Computed values

Task: estimate the LDA result for ordered KCl0.5Br0.5 (R-3m).
Answer: effective mass of electrons 0.38 mₑ

Task: estimate the r2SCAN result for LaPb2TaO6 (C2/m) (biaxially strained by -1.2% in the (001) plane).
Answer: effective mass of electrons 0.38 mₑ

Q: What does PBE give for rutile GeO2 (biaxially strained by -2% in the (001) plane)?
A: The effective mass of electrons is 0.21 mₑ.

Task: estimate the PBE result for GeSi4C5 (I-4) (remark: doubtful).
Answer: effective mass of electrons 0.30 mₑ

Task: estimate the RPBE result for LiCuCo2O4 (C2/m) (remark: doubtful).
Answer: effective mass of electrons 0.89 mₑ

Task: estimate the TPSS result for fluorite HfO2.
Answer: effective mass of electrons 0.83 mₑ

Task: estimate the rev-vdW-DF2 result for GaBN2 (P-6m2).
Answer: effective mass of electrons 0.60 mₑ

Q: What does WC give for NaLiHgTe2 (P-4m2)?
A: The effective mass of electrons is 0.06 mₑ.

Q: What does PBE give for Ge3STe2 (P-3m1)?
A: The effective mass of electrons is 0.10 mₑ.

Task: estimate the LDA result for CdHg5Te6 (C2) (biaxially strained by +2% in the (001) plane) (remark: doubtful).
Answer: effective mass of electrons 0.45 mₑ

Q: What does r2SCAN give for SiO2 (P6222)?
A: The effective mass of electrons is 0.52 mₑ.
When SiO2 (amorphous) is measured, the electron mass is 0.5 m_e (film, tunnelling effective mass, thermally grown thin oxide, Fowler-Nordheim tunnelling).

Task: estimate the rev-vdW-DF2 result for ordered GeSe0.5Te0.5 (Pmn21) (+2.25% [001]/[010] shear strain) (remark: doubtful: the gap is so narrow that the bands may be inverted).
Answer: effective mass of electrons 0.29 mₑ

Q: What does PBE give for Ga2LuAlO6 (R3) (-1% strain applied along the [0001] axis)?
A: The effective mass of electrons is 0.31 mₑ.

Q: What does PBEsol+D3(BJ) give for Mg3ZnSn2O8 (R-3m)?
A: The effective mass of electrons is 0.24 mₑ.

Q: What does r2SCAN give for ordered Al0.5In1.5O3 (R-3)?
A: The effective mass of electrons is 0.23 mₑ.

Q: What does LDA give for ordered W0.5Mo0.5O3 (P4cc) (biaxially strained by -0.5% in the (001) plane) (remark: doubtful: the result may have an error that comes from the set-up or the analysis)?
A: The effective mass of electrons is 0.24 mₑ.

Q: What does PBE give for In2Ga5P7 (R3m) (+1.5% biaxial (0001) strain at constant perpendicular cell length)?
A: The effective mass of electrons is 0.07 mₑ.

Q: What does BLYP give for VNi2AlO6 (R3) (remark: doubtful)?
A: The effective mass of electrons is 1.73 mₑ.

Q: What does LAK give for PbSiCl6 (C2)?
A: The effective mass of electrons is 1.45 mₑ.

Q: What does PBEsol give for GeSi2O6 (C2) (-0.8% strain applied along the [001] axis)?
A: The effective mass of electrons is 0.52 mₑ.

Q: What does PBE give for ordered In0.75Al0.25P (P3m1)?
A: The effective mass of electrons is 0.09 mₑ.

Q: What does PBE give for ordered In0.2Al0.8P (R3m) (under uniaxial strain of +1% in the [0001] direction, other dimensions fixed)?
A: The effective mass of electrons is 0.34 mₑ.

Task: estimate the r²SCAN+D3(BJ) result for NaAsF4 (R-3m) (remark: doubtful).
Answer: effective mass of electrons 1.82 mₑ

Q: What does PW91 give for rutile (TiO2) (remark: doubtful)?
A: The effective mass of electrons is 0.84 mₑ.
When TiO2 (anatase, I41/amd) is measured, the electron mass is 1 m_e (smallest effective mass, slightly oxygen-deficient).